Calculated properties

## zinc-blende boron nitride, -2% biaxial strain parallel to (001)
HSE06@PBE results
calculated energy band gap: 5.62 eV
experimental value: unstrained BN (zincblende, F-43m): band gap 6.4 eV (300 K, indirect)

## TaNbN2 [P-6], -1.6% biaxial strain in the (0001) plane
PBE results
calculated energy band gap: 0.00 eV

## Ca2 O6 Sn1 Ti1 [P4/mmm]
PBEsol+U results
calculated energy band gap: 2.37 eV

## AuAlNBr [R3m]
vdW-DF-cx results
calculated energy band gap: 0.00 eV